## FeCl<sub>2</sub> surface with (10-14) orientation, reaction Fe* + en(g) → Fe(en)* (en = ethylenediamine) at a top Fe atom (originally bonded to 5 Cl), in-plane supercell area: 1.50 nm2
r²SCAN+rVV10 results
remark: not checked against measurements
ΔE<sub>uptake</sub> of the ligand: -1.86 eV